CdHg3Se2Te2 (space group Cmm2, no. 35); PBEsol (remark: doubtful: it includes the strain energy of another functional's geometry); ΔEf -0.2 eV atom⁻¹
Ga2Al2P3N (space group I-42m, no. 121); PET-OMat-S (machine-learned potential); ΔEf -0.5 eV atom⁻¹
ordered Sn0.5Si0.5O2 (space group Cmmm, no. 65); PBE (remark: doubtful: it includes the strain energy of another functional's geometry); ΔEf -2.0 eV atom⁻¹
ordered Mg0.25Zn0.75I2 (space group P-3m1, no. 164); PET-MAD-S 1.6+D3(BJ) (machine-learned potential); ΔEf -1.0 eV atom⁻¹